DFT results

HSE gives a Mo_V center (5-fold site) in triclinic barium divanadate (space group P-1) (1 in 8) a unit-cell parameter a of 7.139 Å, a lattice constant b of 7.448 Å, a cell length c of 7.642 Å, an avg. dopant–NN distance (5 neighbors) of 1.908 Å and a relative variation of the volume per atom of 1.075 %.
r2SCAN+D3(BJ) gives hexagonal YAlCO (space group P63mc) a heat of formation of -1.90 eV/atom.
LDA gives a P_S center (site 6 of 8) in trigonal TiSn3S8 (space group P3m1) (1 in 24) (remark: doubtful: the moment doesn't fit the electron count, so bands are partly filled on this k-mesh) a total magnetic moment per cell of 0.729 μB and a largest atomic spin magnetic moment of 0.240 μB.
r2SCAN+D3(BJ) gives a neutral Pt-on-Se antisite (site 1 of 4) in TaPt3Se8 (space group P-3m1) (36-atom cell, from the pure elements) a ΔE_f of 1.76 eV.
GGA-PBEsol gives the (11-20) hexagonal KBaSb surface (space group P63/mmc) (6.0 Å film) a CBM depth below vacuum of 2.31 eV.
GGA-PBEsol gives the (1 0 0) tetragonal HfMn2P2 surface (space group I4/mmm) (5.7 Å film) a density of states within about 0.2 eV of the Fermi energy of 1.022 states/eV per atom, a spin polarization near E_F of -25.08 % and a largest atomic spin magnetic moment of 1.633 μB.
HSE12s predicts that the (10-10) surface of Y6Ga2Al (space group P-62m) (6.7 Å film) (remark: doubtful: it includes the strain energy of another functional's geometry) has a surface energy of 1.06 J m⁻².
r²SCAN predicts that the (110) surface of Rb2TaF2Br4 (space group C2/m) (11.9 Å film) has a surface energy of 0.07 J m⁻².
GGA-PBEsol predicts that the (11-20) surface of Sc4Ru2ZnGa (space group R-3m) (4.6 Å film) has a surface energy of 1.45 J m⁻².
GGA-PBEsol gives the (10-10) hexagonal Hf2Co3Al surface (space group P63/mmc) (13.0 Å film) a density of states within about 0.2 eV of the Fermi energy of 0.951 states/eV per atom.
r²SCAN gives a P_O center (next to 2 Mg and 4 Zn) in tetragonal Mg2ZnO3 (space group I4/mmm) (1 in 15) a substitution energy E_sub of 7.52 eV.
optB88-vdW predicts that an In_Ca center (site 2 of 2) in two-layer pseudowollastonite (monocalcium silicate) (space group C2/c) (1 in 6) has a total magnetic moment per cell of 1 μB and a largest atomic spin magnetic moment of 0.517 μB.
r²SCAN predicts that tetragonal MnCu3Al4 (space group P4/mmm) has a heat of formation of -0.24 eV/atom.
r2SCAN+D3(BJ) predicts that a neutral S_Se center (site 2 of 9) in rhombohedral Ta4MoSSe9 (space group R3m) (45-atom cell) has a density of states within about 0.4 eV of the Fermi energy of 0.521 states/eV per atom.
TM predicts that a neutral Hf_Mg center in cubic MgHfFe4 (space group F-43m) (24-atom cell, from the pure elements) (remark: doubtful: it includes the strain energy of another functional's geometry) has a ΔE_f of -1.35 eV.
GGA-PBEsol gives the (1 1 0) MnCu2Al Heusler alloy surface (4.1 Å film) a mean NN distance of 2.502 Å, a film thickness measured between the outermost atomic centers of 2.203 Å and a smallest interatomic separation of 2.493 Å.
LDA predicts that orthorhombic Ta2Mo4RuIr (space group Pmmm) has an average volume per atom of 15.3 Å^3/atom.
GGA-PBEsol gives monoclinic Ga6P5Sb (space group Cm) an average volume per atom of 21.4 Å^3/atom.
HSE12s predicts that hexagonal BaMgGa4 (space group P6/mmm) has a density of states within about 0.4 eV of the Fermi energy of 0.401 states/eV per atom.
vdW-DF3-opt1 predicts that a Zr_Ti center (11-fold site) in orthorhombic Ti2Si3 (space group Fmmm) (1 in 12) has a density of states within about 0.4 eV of the Fermi energy of 0.354 states/eV per atom.
r2SCAN+SOC predicts that hexagonal Mg3Hf3Zr (space group P63/m) has a density of states within about 0.4 eV of the Fermi energy of 0.806 states/eV per atom.
r2SCAN+rVV10+SOC predicts that an Al_Si center in alpha-iron disilicide (1 in 36) has a density of states within about 0.4 eV of the Fermi energy of 0.341 states/eV per atom.
r²SCAN predicts that a sheet of NbAsSe5 (remark: doubtful: the k-mesh, or the interpolation on it, may be too coarse) has a WF of 4.83 eV.
r²SCAN predicts that C substituting for N (next to 2 Ru) in La2RuN3 (space group Immm) (1 in 15) has a unit-cell parameter a of 3.669 Å, a lattice constant b of 3.831 Å, a cell length c of 13.23 Å, an avg. dopant–NN distance (2 neighbors) of 1.849 Å and a relative variation of the volume per atom of 0.544 %.